DFT results

Task: estimate the HSE06 on r2SCAN+rVV10 geometries result for polar orthorhombic (Pca21) Hf0.5Zr0.5O2 with Y on 12.5% of the cation sites, Ce on 6.25% of the cation sites and compensating vacancies on 3.12% of the O sites (stress-free, one quasi-random Hf13Zr13Y4Ce2O62 cell) (remark: not checked against measurements; the polar phase is strongly distorted; a more distorted form of the stress-free polar phase is lower).
Answer: calculated E_gap (counting any defect levels) 3.91 eV

Q: What does r²SCAN give for oxygen trapped by the titanium vacancy in TiSi2 (titanium disilicide) (space group Fddd) (O at a site neighboring 2 Si) (remark: not checked against measurements)?
A: The Eb of interstitial O to the vacancy (no ZPE, Eb > 0 for attraction) is 1.61 eV and the E_bind(O_i–vacancy) incl. ZPE (attraction positive) is 1.62 eV.

Q: What does DLPNO-CCSD(T)/CBS//B3LYP-D4 plus ωB97M-V/SMD solvation give for the aqueous cleavage of the Si-As bond of SiH2(OH)-AsH2 (a cluster model of arsenic-doped silicon) by water (3 further explicit waters, in pure water, direct path with no adduct) (remark: this method missed its lab check; in ωB97M-V/SMD it lies below a neighboring minimum, so is no barrier from that side)?
A: The TS2 free energy referenced to the free reactants (H-transfer step, T = 25 °C) is 54.6 kJ/mol.

Q: What does RPBE give for a surface Al vacancy on Al/Ni-terminated NiAl(211) (CsCl structure) (surface reconstruction not considered) (remark: not checked against measurements)?
A: The E_form^eff (T = 300 °C, vs. bulk crystal at exact stoichiometry) is 0.50 eV.

Q: What does r²SCAN give for the B-O pair (interstitial B and interstitial O) in Al (space group Fm-3m) (108-site supercell, 3.22 Å apart, sharing 1 host neighbour, B beside 6 Al, O beside 4 Al) (remark: not checked against measurements)?
A: The Eb (positive if bound) is 0.202 eV.

Q: What does optB88-vdW//rev-vdW-DF2 give for AlH2(CH3) on the Al/Sc-terminated (111) surface of Al3Sc (remark: the same calculation in rev-vdW-DF2 missed its lab check on binding energies; some starts fell apart, so it may be short-lived)?
A: The harmonic Gibbs free energy of adsorption at 10 Pa and 200 °C is -0.66 eV, the harmonic Gibbs free energy of adsorption at 10 Pa and 300 °C is -0.41 eV and the harmonic Gibbs free energy of adsorption at 10 Pa and 400 °C is -0.16 eV.

Task: estimate the harmonic transition-state theory on optB88-vdW//rev-vdW-DF2 result for scission of C2H2* into CHC* and H* on the (011) face of PtSi terminated by Si (axes b < a < c) (remark: the same calculation in rev-vdW-DF2 missed its lab check on barriers).
Answer: decadic logarithm of the forward rate coefficient in s⁻¹ at 200 °C -7.5, decadic logarithm of the forward rate coefficient in s⁻¹ at 300 °C -3.6, decadic logarithm of the forward rate coefficient in s⁻¹ at 400 °C -0.9, log₁₀(k_−1/s⁻¹), reverse step, per site with θ = 1 for each reacting adsorbate, T = 300 °C -0.7 and log10 of the reactive sticking coefficient at 300 °C -1.3

Task: estimate the ωB97X-D3(BJ) result for gaseous GaMe3⁻ (doublet, anion of: trimethylgallium (TMGa)) (remark: the ion is at best metastable).
Answer: distance between the central Ga atom and a coordinating C atom 2.037 angstrom and bond angle ∠(C–Ga–C) 110 degrees

Q: What does LC-ωPBE-D3(BJ)/SMD//B3LYP-D4 give for neutral hydrolysis of the Si–C bond of the SiC or SiCO model cluster Si(OH)3-CH2SiH3 in water (neat H₂O, direct path not via an adduct, 2 added explicit H₂O) (remark: this method missed its lab check)?
A: The reactant-complex free energy at 25 °C, referenced to the free reactants is 17.3 kJ/mol, the Gibbs energy of the transition state relative to the separated reactants (Si-O forms, Si-C breaks and H transfer, 25 °C) is 201.8 kJ/mol and the Gibbs free energy of the product complex relative to the separated reactants at 25 °C is -63.2 kJ/mol.

Task: estimate the r2SCAN-D4//ωB97X-D3(BJ) result for the gas-phase dissociation SiH3(OtBu) → SiH3 + OtBu (remark: not checked against measurements).
Answer: ΔE_diss(0 K) 4.40 eV

Q: What does HSE06-D3(BJ)//r2SCAN+rVV10 give for the reaction O-H* + MoCl5 → O-MoCl4* + HCl at a full inhibitor layer of (dimethylamino)trimethylsilane (bound by SiMe3(NMe2) + H* → SiC3H9* + C2H7N; 3.0 per nm²), less one molecule per cell, on hydroxylated monoclinic ZrO2(-111), with 4.5 bridging OH per nm² (1.33 nm² cell) (remark: not checked against measurements)?
A: The ΔEr for forming the adsorbed products from the non-interacting reactants is -2.45 eV and the energy of the separated products relative to the separated reactants is -2.60 eV.

Task: estimate the rev-vdW-DF2//r2SCAN+rVV10 result for the reaction N-H* + Ru(tmm)(CO)3 → N-Ru(CO)3(tmm·H)* (Ru(tmm)(CO)3 = tricarbonyl(trimethylenemethane)ruthenium) on a-Si3N4 with 4.3 NH2/nm² and 4.3 NH/nm² (1.16 nm² supercell) (remark: r2SCAN+rVV10 missed its lab check on barriers; its edge-sharing tetrahedra may be unusually reactive; one patch of a glass that a learned potential made; the reference surface relaxed to a lower form; the saddle may be that of another motion; the slab has a lower form).
Answer: ETS relative to the separated reactants 0.39 eV

Q: What does rev-vdW-DF2 give for (2,4-dimethylpentadienyl)(ethylcyclopentadienyl)ruthenium adsorbed on bare RuO2(110) (molecularly adsorbed at 0.85 per nm²) (remark: the same calculation in r2SCAN+rVV10 missed its lab check)?
A: The adsorption energy, negative when adsorption is favourable is -1.65 eV.

Q: What does scalar-relativistic ωB97M-V give for a pair of neutral Si and W atoms in vacuum (lowest state identified, spin-unrestricted SCF) (remark: unlike r2SCAN's)?
A: The difference between the numbers of majority- and minority-spin electrons at 1 Å is 0.00, the difference between the numbers of majority- and minority-spin electrons at 1.3 Å is 2 and the difference between the numbers of majority- and minority-spin electrons at 1.8 Å is 2.

Q: What does scalar-relativistic r2SCAN give for a pair of neutral K and Rh atoms in vacuum (lowest state identified, spin-unrestricted SCF)?
A: The ⟨S²⟩ value at R = 2 Å is 0.06 and the ⟨S²⟩ value at R = 2.2 Å is 2.01.

Task: estimate the detailed balance with unit sticking on rev-vdW-DF2 result for N2 adsorbed on Co/Si-terminated CoSi2(110) (remark: this method missed its lab check on binding energies).
Answer: base-10 logarithm of the desorption rate constant in s⁻¹ at 200 °C 9.0, base-10 logarithm of the desorption rate constant in s⁻¹ at 300 °C 10.1 and base-10 logarithm of the desorption rate constant in s⁻¹ at 400 °C 10.8